Calculations on Ba4CaLaFe6O16 (#123) with r2SCAN+U yield an average sound velocity vm of 3.91 km s⁻¹, a max. P-wave velocity VP over all directions of 7.29 km s⁻¹, a slowest speed of sound in any crystal direction of 2.76 km s⁻¹, a longitudinal acoustic impedance of the polycrystalline aggregate of 38.2 MRayl and a Cahill minimum thermal conductivity κ_min at 300 K of 1.13 W m-1 K-1. Calculations on MnAl (manganese aluminum) (#2) with r2SCAN (remark: metallic, and in good metals electrons carry most of the heat) yield an average sound velocity vm of 4.32 km s⁻¹, a max. P-wave velocity VP over all directions of 7.14 km s⁻¹, a slowest speed of sound in any crystal direction of 2.77 km s⁻¹, a longitudinal acoustic impedance of the polycrystalline aggregate of 31.1 MRayl and a Cahill minimum thermal conductivity κ_min at 300 K of 1.16 W m-1 K-1. With r2SCAN+U, we obtain for Ca16YCu31O64 (#2) an average sound velocity vm of 3.72 km s⁻¹, a max. P-wave velocity VP over all directions of 8.31 km s⁻¹, a slowest speed of sound in any crystal direction of 2.34 km s⁻¹, a longitudinal acoustic impedance of the polycrystalline aggregate of 31.9 MRayl and a Cahill minimum thermal conductivity κ_min at 300 K of 1.22 W m-1 K-1. With r2SCAN, we obtain for WSi2 (tungsten silicide) (#70) (remark: metallic, and in good metals electrons carry most of the heat) an average sound velocity vm of 4.85 km s⁻¹, a max. P-wave velocity VP over all directions of 7.49 km s⁻¹, a slowest speed of sound in any crystal direction of 4.03 km s⁻¹, a longitudinal acoustic impedance of the polycrystalline aggregate of 70.0 MRayl and a Cahill minimum thermal conductivity κ_min at 300 K of 1.26 W m-1 K-1.